r2SCAN predicts that LiNi2Sb (space group Fm-3m) has an electronic density of states near the Fermi level (within about 0.2 eV) of 0.538 states/eV per atom and a mean Fermi speed of 5.817 10⁵ m/s.
r2SCAN predicts that Zr$_{4}$AgGa (space group I422) (uniaxial ε_[100] = -2.4%, ε$_{⊥}$ = 0) has a calculated band gap of 0.00 eV.
r2SCAN predicts that ordered Cd$_{0.25}$Hg$_{0.75}$Te (space group R3m) (at 0.5 gigapascals) has a lattice parameter a of 4.631 Å, a unit-cell edge length c of 45.27 Å, a D$_{calc}$ of 7.257 g/cm3, an average nearest-neighbor distance of 2.832 Å, a minimum distance from Cd to its nearest neighbors of 2.829 Å and a maximum distance from Cd to its first-shell neighbors of 2.831 Å.
HSE06 predicts that Mg2CuGa3 (space group Pmm2) (remark: doubtful: the k-mesh, or the interpolation on it, may be too coarse) has an electronic density of states near the Fermi level (within about 0.2 eV) of 0.248 states/eV per atom.
OFR2 predicts that WPd$_{2}$In (space group P4/mmm) has a heat of formation of -0.12 eV atom⁻¹.
r2SCAN predicts that Ba$_{5}$V$_{4}$O$_{15}$ (space group P$\bar{3}$m1) has a softest optical mode frequency at q = 0 (negative if unstable) of -333.5 cm^-1.
HISS predicts that SrPd$_{4}$Ag (space group F$\bar{4}$3m) has a calculated band gap of 0.00 eV.
LDA gives β-cristobalite SiO$_{2}$ (space group I$\bar{4}$2d) (+1.6% (001) biaxial strain) a calculated band gap of 5.68 eV. As measured, unstrained SiO2 (phase not stated) has a band gap of 9.0 eV (300 K).
TASK predicts that AgAuCl4 (space group C2/c) (-1% biaxial strain in the (001) plane) has a calculated direct band gap of 0.815 eV.
PBEsol predicts that Cs$_{4}$Ag$_{2}$TaNbSe$_{8}$ (space group F222) has a bulk modulus of 16 GPa.
HSE06 gives Zr$_{6}$CuIn (space group Pm$\bar{3}$) a heat of formation of -0.09 eV atom⁻¹.
PBEsol predicts that KAgB$_{2}$O$_{4}$ (space group Cm) (remark: doubtful) has a direction-averaged hole mass m$_{h}$ (harmonic mean) of 3.107 m_0.